{"formula": "Mn₂Fe₂HfZrSi₄", "sg": "C222, orthorhombic", "case": "applied [010]–[001] shear of +3.6%", "xc": "DFT-r2SCAN", "remark": "without LO-TO splitting", "highest zone-center phonon frequency [cm-1]": 514}
{"formula": "Ba2HfS2Te2", "sg": "I4/mmm", "xc": "PET-OMat-S (machine-learned potential)", "remark": "without LO-TO splitting", "highest zone-center phonon frequency [cm-1]": 291}
{"formula": "TaTe₄ (tantalum telluride)", "sg": "P4/mcc, tetragonal", "case": "applied [110]–[001] shear of +2.25%", "xc": "PET-OMat-S (machine-learned potential)", "remark": "without LO-TO splitting", "highest zone-center phonon frequency [cm-1]": 177}
{"formula": "Hf₂InN (hafnium indium nitride)", "sg": "P6₃/mmc, hexagonal", "case": "(11-20) plane strained biaxially by +1%", "xc": "DFT-r2SCAN", "remark": "without LO-TO splitting", "highest zone-center phonon frequency [cm-1]": 526}
{"formula": "intermetallic Pt₇Zn", "sg": "Fm-3m, cubic", "xc": "DFT-r2SCAN", "remark": "without LO-TO splitting", "highest zone-center phonon frequency [cm-1]": 205}
{"formula": "intermetallic YbHgSn", "sg": "P6₃mc, hexagonal", "xc": "MACE-MPA-0 (machine-learned potential)", "remark": "without LO-TO splitting", "highest zone-center phonon frequency [cm-1]": 133}
{"formula": "Cu₂O (copper oxide)", "sg": "Pn-3m, cubic", "case": "[111] axis strained uniaxially by +1.5%", "xc": "DFT-r2SCAN", "remark": "without LO-TO splitting", "highest zone-center phonon frequency [cm-1]": 650, "lab value": "unstrained Cu2O (Pn-3m): highest zone-centre phonon 79 meV (Γ4- (Γ15-) mode)"}
{"formula": "ordered CaAs₀.₂₅P₂.₇₅", "sg": "P1, triclinic", "case": "(100) plane strained biaxially by +1%", "xc": "DFT-PBEsol", "remark": "without LO-TO splitting", "highest zone-center phonon frequency [cm-1]": 452}